Calculated properties

With PBEsol, we obtain for the (001) surface plane of orthorhombic Pb3SeTe2 in #71 (13.4-Å-thick slab) a conduction band minimum below the vacuum level of 4.29 eV.

With r²SCAN, we obtain for the (010) surface plane of orthorhombic Be2CdSe3 in #43 (5.8-Å-thick slab) a conduction band minimum below the vacuum level of 3.18 eV.

With LDA, we obtain for a 2D sheet of monoclinic InGaSe3 in #11 (4 ML) a conduction band minimum below the vacuum level of 5.23 eV.

Calculations on the (010) surface plane of monoclinic CuCdAlS3 in #8 (7.6-Å-thick slab) with PBEsol yield a conduction band minimum below the vacuum level of 3.92 eV.

With r2SCAN+rVV10, we obtain for the (010) surface plane of monoclinic Sr2FeTaO6 in #14 (8.4-Å-thick slab) (remark: not the ground state) a conduction band minimum below the vacuum level of 4.36 eV.

With HSE06, we obtain for the (010) surface of CsTl4I5 in Immm (10.6 Å film) a conduction band minimum below the vacuum level of 2.24 eV.

Calculations on the (001) surface plane of orthorhombic MgZnS2 in #62 (13.7-Å-thick slab) with PBEsol yield a conduction band minimum below the vacuum level of 3.59 eV.

With HSEsol, we obtain for the (11-20) surface plane of trigonal TaAlN2 in #156 (4.7-Å-thick slab) (remark: doubtful) a conduction band minimum below the vacuum level of 2.93 eV.

Calculations on the (10-10) surface of Ba2SrS3 in P-3m1 (3.8 Å film) with AM05 yield a conduction band minimum below the vacuum level of 1.33 eV.

Calculations on nitrogen incorporated on the oxygen sublattice in a sheet of TeO3 (sublattice concentration 1/24) with HSE06 yield a conduction band minimum below the vacuum level of 6.55 eV.

Calculations on the (11-20) surface plane of rhombohedral KTaO3 in #148 (5.4-Å-thick slab) with rev-vdW-DF2 yield a conduction band minimum below the vacuum level of 1.94 eV.

With r2SCAN+rVV10, we obtain for a sheet of TiSn4S5Se5 (remark: doubtful) a conduction band minimum below the vacuum level of 5.75 eV.